compound; symmetry; case; theory; result
hexagonal tungsten dinitride (WN2); P6_422, #181; (11-20) surface, film thickness 12.6 Å; DFT-HSE06; vacuum work function 5.42 eV
monoclinic KBPO4F; Cc, #9; -; DFT-HSE06; "computed largest gap near EF 8.056 eV; computed E_LUMO − E_HOMO 8.056 eV"